First-principles data

InGa$_3$N$_4$ (space group Cm); r²SCAN; mean distance from In to its 4 nearest neighbours 2.110 Å; mean distance from Ga to its 4 nearest neighbours 1.974 Å
AlIn$_3$S$_4$Se$_2$ (space group Cm); r²SCAN; mean distance from In to its 4 nearest neighbours 2.523 Å; mean distance from Al to its 4 nearest neighbours 2.307 Å